Computed values

BaZn2As2 (barium zinc arsenide) (space group P-3m1), -2% biaxial strain in the (0001) plane
functional: DFT-PBEsol
median photon energy of the optical transitions: 2.923 eV
strain energy E_s: 7.994 meV atom⁻¹
mean in-plane stress (negative in compression): -2.697 GPa

lithium hydroselenide (LiHSe) (space group Cc)
functional: WC
median photon energy of the optical transitions: 6.690 eV